* CaNi5In [R-3m]: DFT (r2SCAN) mass density 7.51 g cm⁻³, energy relative to competing phases 12 meV/atom, atomisation energy per atom 4.12 eV per atom, total density of states (TDOS) at E_F 0.63 per eV per atom
* LuCuZn2O4 [P-3m1], (01-11) slab: DFT (r2SCAN) (remark: may be polar) γ_surf 1.33 J/m²
* Fe10Pd17Al3 [Cmm2]: DFT (r2SCAN) cell volume per atom 14.0 Å³/atom
* Fe3Co2B3 [I-42m], (114) slab: DFT (r2SCAN) γ_surf 2.48 J/m²